Calculated properties

crystal, symmetry, method, remark, bulk over shear modulus, longitudinal sound speed [km/s], transverse sound speed [km/s], mean sound speed [km/s], Debye temperature [K], minimum lattice thermal conductivity [W/(m K)]
FeNi4Zn5, "P4/mmm, #123", r²SCAN, "metallic, and in good metals electrons carry most of the heat", 2.36, 5.36, 2.79, 3.12, 409, 1.2
Ti2IrAuAl2, "P-6m2, #187", r²SCAN, "metallic, and in good metals electrons carry most of the heat", 2.77, 4.98, 2.46, 2.76, 329, 0.88
C6H5O7PSSn2, "P-1, #2", r2SCAN+rVV10, -, 2.48, 3.50, 1.79, 2.01, 258, 0.73
Pt3Au, "R-3m, #166", r²SCAN, "metallic, and in good metals electrons carry most of the heat", 4.88, 3.84, 1.54, 1.74, 207, 0.61
NbRhAu, "I4mm, #107", r²SCAN, "metallic, and in good metals electrons carry most of the heat", 4.27, 4.55, 1.92, 2.18, 255, 0.72
YRu2RhGa4, "R-3m, #166", r²SCAN, "metallic, and in good metals electrons carry most of the heat", 2.17, 5.03, 2.69, 3.00, 354, 0.91
LiCoPdO4, "Imma, #74", r2SCAN+U, -, 2.02, 6.56, 3.58, 3.99, 552, 1.6
RhPtZn6, Pmm2, r²SCAN, "metallic, and in good metals electrons carry most of the heat", 3.10, 4.42, 2.10, 2.36, 293, 0.83